First-principles data

1. SrScP, slab cut parallel to the (100) plane, film thickness ~10 Å, plane indexed on the ordered lattice, Zr replacing the outermost Sc atoms: HSE12s+SOC density of states within about 0.2 eV of the Fermi energy 0.704 states/eV per atom
2. SrS2 (space group C2/c), (010) surface, 6.7 Å film: HSE06 ionisation energy 4.5 eV
3. InAl₆N₇ (space group Imm2), Mg replacing Al (site 2 of 3), 16.7% Mg-doped: SCAN calculated width of the largest electronic gap close to EF 1.544 eV, calculated gap between the highest occupied and lowest unoccupied levels 0.000 eV
4. WIr₂In (110) (space group P4/mmm), thickness t = 12.1 Å: LDA density of states within about 0.2 eV of the Fermi energy 0.577 states/eV per atom
5. ordered LaZnSi₀.₇₅Ge₀.₂₅ (space group Imm2): PET-OMAD-S (machine-learned potential) formation energy -0.6 eV per atom
6. Co₂Pd₃Ni₄ (001) (space group C2/m), thickness t = 11.0 Å: r2SCAN vacuum work function 4.8 eV
7. Y₄PdZn₂Al, slab cut parallel to the (101̄0) plane, thickness ≈ 7 Å, indexed as {211} in the underlying cubic cell, Sn substituted for the outermost Al: SG4 vacuum work function 3.2 eV
8. MgPbSSe (space group P6̄m2): PBEsol volume per atom 23 Å³/atom
9. ordered Cd₂Sn₂.₅Ge₀.₅O₈ (space group P1̄), neutral interstitial Ge, 26-atom cell, chemical potentials of the pure elements: optB88-vdW (remark: doubtful: it includes the strain energy of another functional's geometry) defect formation energy 0.4 eV
10. Ga₃Al₄As₇ (space group R3), neutral As vacancy defect (site 3 of 3), 28-atom cell, chemical potentials of the pure elements: HSE06 (remark: doubtful: it includes the strain energy of another functional's geometry) defect formation energy 4.8 eV
11. MnCu3Al6 (space group P3m1), Hg substituting for Al (site 3 of 6), 1 in 24: r2SCAN (remark: doubtful) net spin magnetization integrated over the cell 8.307 Bohr magnetons
12. BaEuH₂Cl₂ (space group Imma): HSE06 formation energy -1.7 eV per atom
13. perovskite GdVO₃ (100), thickness t = 5.6 Å: HSE06 (remark: not the ground state; doubtful) calculated band gap 2.1 eV
14. AcTlSe2 (space group R-3m): PET-MAD-S 1.6 (machine-learned potential) volume per atom 34 Å³/atom
15. CrMoPt₆ (space group P6̄m2): optB88-vdW calculated band gap 0.0 eV
16. PdZn₃ (111) (space group Pm3̄m), thickness t = 8.8 Å: HSE06 (remark: doubtful: it includes the strain energy of another functional's geometry) E_surf 1.0 J/m2